- Mg₃ZnO₄ (Pmm2), +1.5% equibiaxial strain in (010), other strain components zero: PET-OMat-S (machine-learned potential) strain-induced change in total energy 4.501 meV per atom, average in-plane stress (tensile positive) 4.010 GPa
- SnPbSSe (P3m1): LDA (remark: without LO-TO splitting) highest-frequency Γ mode without LO–TO splitting 212 cm^-1
- LiAlO₂ (P6₃/mmc), at the lattice parameters of LiGaO₂: LDA average nearest-neighbor distance 1.838 angstrom, average distance from the Al site to its 6 nearest neighbors 1.965 angstrom
- Cu₂InScO₄ (P-3m1): PBE electron effective mass m* 0.48 mₑ